compound, system, method, remark, result
an O vacancy near the interface of SiO2 on the polar faces of Al0.25Ga0.75N, "1.8 Å into the amorphous SiO2 from interface 2, the N face, (000-1), of Al0.25Ga0.75N against SiO2, at a site bonded to 1 Ga + 1 Si", HSE06, one site in one model; a metastable level; the defect moves or rebonds away from this site; not converged with the cell's size; this method missed its lab check; includes rebonding, "Franck–Condon (vertical) charge transition level, +1 → +2, above the Al0.25Ga0.75N valence band edge 1.32 eV; E(q = +2, geometry of q = +1) − E(q = +2, relaxed geometry) 1.70 eV; mass-weighted distortion ΔQ (+2/+1) 12.2 amu^½ Å"
V_Al near the Al2O3/Al0.25Ga0.75N(0001) interface, "4.1 Å deep in Al0.25Ga0.75N from interface 2, the N-polar (000-1) face of Al0.25Ga0.75N in contact with Al2O3, 4-fold N coordinated", HSE06, one site in one model; a metastable level; the defect moves or rebonds away from this site; a broken-symmetry spin state; this method missed its lab check; includes rebonding, "Franck–Condon (vertical) charge transition level, +2 → +1, above the Al0.25Ga0.75N valence band edge 2.81 eV; E(q = +1, geometry of q = +2) − E(q = +1, relaxed geometry) 1.77 eV; mass-weighted distortion ΔQ (+2/+1) 11.1 amu^½ Å"